Computed values

Calculations on SiC3 (P-4m2) (+1.5% biaxial strain in the (001) plane) with TPSS yield a calculated band gap of 1.61 eV.